Calculated properties

tantalum nitride [P-6m2], decohesion at a (10-10) layer of sulfur atoms substituting for nitrogen, WC-type structure, 2.95 S per nm² or 1 per 4 primitive surface cells, neutral cell, cleaved between planes 1.70 Å apart, N-terminated on one side and Ta-terminated on the other; PBEsol on rescaled r²SCAN geometries (remark: not checked against measurements; may be of another magnetic state); rigid ΔW_sep per S atom (doped minus pure crystal) -2.44 eV; ideal cleavage strength (rigid separation, estimated at the opening where the r2SCAN stress peaks) 58.4 GPa; estimated change in peak cohesive stress (σ_max − σ_max,pure)/σ_max,pure at the r2SCAN peak-traction opening -7.2 %